1. CdMgTe$_2$ (P$\bar{4}$m2): B3PW91 computed band gap 2.61 eV
2. P$_4$Se$_3$ (Pnma), fixed As$_4$Se$_3$ cell: DD-RSH-CAM computed band gap 3.23 eV
3. Ti3NbAl4 (C2): HSE06 hybrid DFT computed band gap 0.00 eV
4. Hg$_4$CdSe$_3$Te$_2$ (Imm2), (001) plane strained biaxially by +1.6%, remaining dimensions unchanged: B3PW91 computed band gap 0.42 eV
5. Cs$_3$OI (Pm$\bar{3}$m), fixed Rb$_3$OI cell: HSE06 hybrid DFT computed band gap 1.66 eV
6. NiIr$_2$La$_2$ (Immm), (001) plane strained biaxially by +4.5%, remaining dimensions unchanged: HSE06 hybrid DFT computed band gap 0.00 eV
7. Hf$_2$TeSe$_4$S$_2$ (C2): DD-r2SCANH computed band gap 2.17 eV
8. Zn$_3$MgS$_2$Se$_2$ (Amm2): HSE06 hybrid DFT computed band gap 2.88 eV